BaFe$_{2}$HfO$_{6}$ (space group No. 123), using the BaAl$_{2}$HfO$_{6}$ cell parameters
functional: hybrid DFT (HSE06)
maximum spin magnetic moment on a single atom: 3.878 μ_B

Ni$_{9}$Al$_{2}$Ge (space group No. 123), biaxial ε$_{∥}$ = +0.75%, (100) plane
functional: DFT (r2SCAN)
maximum spin magnetic moment on a single atom: 0.383 μ_B

LiV8O13 (space group P1)
functional: PBE+U
maximum spin magnetic moment on a single atom: 1.930 μ_B

Mn21Al2B6 (space group Fm-3m)
functional: DFT (PBE)
maximum spin magnetic moment on a single atom: 2.270 μ_B

Sc2MnGeTe5 (space group P3m1)
functional: LDA (VWN)
maximum spin magnetic moment on a single atom: 4.224 μ_B

Mn6Cd2CN (space group P4/mmm)
functional: hybrid DFT (HSE06)
maximum spin magnetic moment on a single atom: 3.789 μ_B

VTiNbO$_{6}$ (space group No. 8), biaxial ε$_{∥}$ = -1.5%, (001) plane
functional: DFT (r2SCAN)
maximum spin magnetic moment on a single atom: 1.713 μ_B

CoGaF5 (space group Cmcm)
functional: DFT (r2SCAN)
maximum spin magnetic moment on a single atom: 2.780 μ_B

GdOBr (space group P4/nmm)
functional: TPSS
maximum spin magnetic moment on a single atom: 6.696 μ_B

NaCoSiO4 (space group Pnma)
functional: PBE+U
maximum spin magnetic moment on a single atom: 3.080 μ_B

Li2ScMnF7 (space group Imma)
functional: DFT (r2SCAN)
maximum spin magnetic moment on a single atom: 4.610 μ_B

PFeNi$_{2}$O$_{6}$ (space group No. 146)
functional: DFT (PBE)
maximum spin magnetic moment on a single atom: 1.439 μ_B